## monoclinic Li<sub>3</sub>AlGa<sub>2</sub>O<sub>6</sub> (Cm)
GW (G0W0@HSE06) results
theoretical E<sub>gap</sub>: 4.05 eV

## tetragonal VRuGa (110) surface (I4mm), d<sub>slab</sub> = 10.6 Å
DFT (LDA) results
theoretical E<sub>gap</sub>: 0.00 eV

## Ti3Nb2Ru5 (P2/m), (110) surface, 5.6 Å film
DFT-PBEsol results
theoretical E<sub>gap</sub>: 0.00 eV

## MgSiO3 post-perovskite (Cmcm), (110) surface, 7.7 Å film
HISS results
theoretical E<sub>gap</sub>: 5.42 eV
lab value: bulk MgSiO3 (enstatite, Pbca): band gap 8.8 eV (300 K, normal-incidence specular reflectance)

## tetragonal Cs<sub>2</sub>TlVSe<sub>4</sub> (100) surface (I-42m), d<sub>slab</sub> = 4.2 Å
HISS results
theoretical E<sub>gap</sub>: 2.87 eV

## hexagonal RhAl<sub>3</sub> (11-20) surface (P6<sub>3</sub>/mmc), d<sub>slab</sub> = 10.6 Å
optB86b-vdW results
theoretical E<sub>gap</sub>: 0.00 eV

## monoclinic Ag<sub>4</sub>CuAl<sub>3</sub> (110) surface (P2/m), d<sub>slab</sub> = 4.9 Å
DFT-r2SCAN results
theoretical E<sub>gap</sub>: 0.00 eV

## monoclinic BaAs<sub>3</sub> (100) surface (P2<sub>1</sub>/c), d<sub>slab</sub> = 12.9 Å
DFT (LDA) results
theoretical E<sub>gap</sub>: 1.06 eV